- a-SiO2 with a low mass density, one N2 molecule, in the limiting constriction of one cell, whose centre lies 2.66 Å from the nearest atom of the undistorted network, shortest contact 2.74 Å for N···O: r2SCAN on r2SCAN+rVV10 geometries (remark: not checked against measurements; the glass is a bond-switching model; what the saddle joins is unconfirmed; the barrier is only a lower bound for its path; one of the path's saddles is unconfirmed, so the barrier may be too low) activation energy of permeability (peak of the lowest-barrier path across the glass, gas-phase reference) 0.14 eV, diffusion barrier (highest point on the lowest-barrier path through the glass, relative to the lowest-energy site) 0.22 eV